Task: estimate the one-shot HSE06 on r2SCAN+rVV10 orbitals and geometries result for a free-standing (101) slab of tetragonal (P42/nmc) Hf$_{0.5}$Zr$_{0.5}$O$_{2}$ with 3 cation layers (4 O replaced (2 F for each) per 45 Å² surface cell per side, layer-by-layer Hf/Zr ordering, indices of the 3.6 × 3.6 × 5.2 Å bulk cell) (remark: not checked against measurements; it may have no barrier to the lower form; only metastable; the k-mesh can miss a band edge).
Answer: IE (higher-E$_{vac}$ face) 11.17 eV, ionization potential (IP) at the face with the lower vacuum level 11.12 eV, electron affinity of the surface with the higher vacuum level 4.90 eV, electron affinity (E$_{vac}$ − E$_{C}$), lower-E$_{vac}$ surface 4.84 eV and calculated bandgap (counting any surface states) 6.28 eV